First-principles data

Ta at the Σ7 (0001) twist grain boundary in hcp Ru, one solute per 1.33 nm² of boundary area by RPBE (remark: the same calculation in r2SCAN missed its lab check) → minimum segregation energy over all sites, relative to a substitutional site in bulk Ru (negative if bound) -0.31 eV